At the r²SCAN+rVV10 level, Tl3GaF6 in P21/c shows a net magnetic moment of 0.00 μB/atom.
At the r²SCANh level, Ca2Sb in I4/mmm shows a net magnetic moment of 0.00 μB/atom.
According to r²SCAN+rVV10, Sr2Pb3F10 in R-3m has a net magnetic moment of 0.00 μB/atom.
At the r²SCAN+U level, RbMoTeF5 in P-1 shows a net magnetic moment of 0.00 μB/atom.
According to r²SCAN+rVV10, Li2MnPO3N in Pmn21 has a net magnetic moment of 0.00 μB/atom.
At the r2SCAN level, CuCd2ScTe4 in R-3m shows a net magnetic moment of 0.00 μB/atom.
According to PBE, Rh2Ga in I4/mmm has a net magnetic moment of 0.00 μB/atom.
According to r²SCAN+rVV10, BaMnBiF in P4/nmm has a net magnetic moment of 0.00 μB/atom.
According to r2SCAN, CaEu2H6 in P-62m has a net magnetic moment of 1.56 μB/atom.
According to r2SCAN, AuInO2 in P63/mmc has a net magnetic moment of 0.00 μB/atom.
At the r2SCAN level, Sc3Mn2Co4Sb5 in P-4 shows a net magnetic moment of 0.35 μB/atom.
At the r2SCAN level, Cr3V2O8 in P1 shows a net magnetic moment of 0.00 μB/atom.